KRbSnCl₆ (No. 156) | hybrid DFT (HSE06) (remark: doubtful: the cell and its end members may not have kept one structure) | alloy formation enthalpy from the P3̄m1 parent compounds Rb₂SnCl₆ and K₂SnCl₆: -0.099 meV/atom